In4AlP3Sb2 in Imm2 was studied in r²SCAN+rVV10 (remark: doubtful: it includes the strain energy of another functional's geometry), where its mixing enthalpy with respect to Imm2 In5P3Sb2 and Imm2 Al5P3Sb2 equals -4.418 meV/atom.